Calculated properties

Si(100)-(2×1), with one Cl on each dimer atom, one impact of a neutral 25 eV He atom, incident along the normal, aimed at a point 0.1 Å from the highest Si atom, on a line that passes 0.75 Å from Cl 1.9 Å above the top and 0.10 Å from Si at the top, slab at 0 K by r2SCAN molecular dynamics (remark: one trajectory, not a mean) → kinetic energy of the remaining atoms at the end of the simulation (541 fs) 3.11 eV, ΔE_pot at end of run (541 fs) 7.65 eV, energy lost to the surrounding solid (modeled as damping) by the end of the simulation at 541 fs 4.33 eV